Simulation summary

formula, functional, remark, result
I4/mcm Mo₂B(101)/F-43m BAs(110) interface, r²SCAN+rVV10, this method failed a lab check: work of separation, work of separation (WoS) 2.94 J/m2
P6₃/mmc Ta₄AlC₃(0001)/R-3m Sb₂Te₃(0001) interface, r²SCAN+rVV10, this method failed a lab check: work of separation, work of separation (WoS) 1.70 J/m2
Cmcm NaAlF4(010) on C2221 Y3TaO7(100), r²SCAN+rVV10, -, work of separation (WoS) 0.883 J/m2; minimum atom–atom distance between film and substrate 2.21 Å; interfacial dipole -0.0551 eV
Pbam PbZrO₃(001)/I4mm Pb₂ZrTiO₆(110) [perovskite (100)] interface, r²SCAN+rVV10, -, work of separation (WoS) 2.25 J/m2; minimum atom–atom distance between film and substrate 1.98 Å; interfacial dipole -0.139 eV